Computed values

Calculations on the gas-phase abstraction from the hafnium complex Hf(N(CH₃)₂)4 by CH₃, yielding Hf(CH₃NCH₂)(N(CH₃)₂)3 and CH₄ with PW6B95-D3(BJ)//ωB97X-D3(BJ) (remark: the same calculation in ωB97M-V missed its lab check on transition metals' reaction enthalpies) yield a reaction enthalpy at 298 K of -74.3 kJ/mol. Calculations on gaseous SiH(OMe)2 (name: hydridodimethoxosilicon) with G0W0@ωB97X-D3(BJ)//ωB97X-D3(BJ) (remark: not checked against measurements) yield a binding energy of occupied level 7 (counted from the highest, with levels of like energy grouped) of 12.5 eV, a binding energy of occupied level 8 (counted from the highest, with levels of like energy grouped) of 13.6 eV, a binding energy of occupied level 9 (counted from the highest, with levels of like energy grouped) of 14.1 eV, a binding energy of occupied level 10 (counted from the highest, with levels of like energy grouped) of 15.4 eV, a binding energy of occupied level 11 (counted from the highest, with levels of like energy grouped) of 15.8 eV and a binding energy of occupied level 12 (counted from the highest, with levels of like energy grouped) of 16.1 eV.